Calculated properties

compound, functional, separation between the metal and substrate slabs [Å]
scandium(0001) in contact with rock salt-type potassium chloride (001), r2SCAN+rVV10, 2.35
ruthenium aluminide (110) in contact with fluorite-type barium fluoride (111), r2SCAN+rVV10, 1.97
iron(110) in contact with titanium dioxide (110) (rutile type), r2SCAN+rVV10, 1.37
tantalum(110) in contact with titanium dioxide (110) (rutile type), r2SCAN+rVV10, 1.32
iridium(111) in contact with wurtzite-type beryllium oxide (10−10), r2SCAN+rVV10, 2.43
Mo(110) on NaTaO3(001) (orthorhombic perovskite structure), r2SCAN+rVV10, 1.40
iridium(111) in contact with rock salt-type calcium oxide (001), r2SCAN+rVV10, 2.45
CuZn(110) in contact with ZrO2-terminated cubic perovskite-type barium zirconate (001), r2SCAN+rVV10, 2.47
platinum(111) in contact with SrO-terminated cubic perovskite-type strontium titanate (001), r2SCAN+rVV10, 2.42
rhodium(001) in contact with rock salt-type magnesium oxide (001), r2SCAN+rVV10, 2.46
antimony(0001) in contact with orthorhombic perovskite-type strontium stannate (001), r2SCAN+rVV10, 1.78
titanium nitride (001) in contact with fluorite-type calcium fluoride (111), r2SCAN+rVV10, 2.13
gold(111) in contact with paratellurite-type tellurium dioxide (100), r2SCAN+rVV10, 2.88
Mo(110) on Sr-ended SrHfO3(101) (orthorhombic perovskite structure), r2SCAN+rVV10, 2.44
indium(101) in contact with rock salt-type hafnium carbide (110), r2SCAN+rVV10, 2.10
tungsten(110) in contact with La-terminated X1 oxyorthosilicate-type lanthanum oxyorthosilicate (010), r2SCAN+rVV10, 2.22